First-principles data

Calculations on Ru4Cu3Al7 (P4/mmm) with OFR2 (remark: doubtful: it includes the strain energy of another functional's geometry) yield a formation energy from the elements of -0.5 eV atom⁻¹.
With LDA, we obtain for the (110) surface of MgSc3Fe2 (P4/mmm) (11.0 Å film) a work function of 2.9 eV.
With HISS, we obtain for a neutral Si vacancy (6-fold site) in Sc3Si5 (P31m) (24-atom cell) a density of states within about 0.4 eV of the Fermi energy of 0.246 states/eV per atom.
Calculations on a neutral missing platinum atom (site 3 of 3) in Ca2Pt4CuGe3 (P-4m2) (30-atom cell, from the pure elements) with HSE06 (remark: doubtful: it includes the strain energy of another functional's geometry) yield a formation energy of 1.6 eV.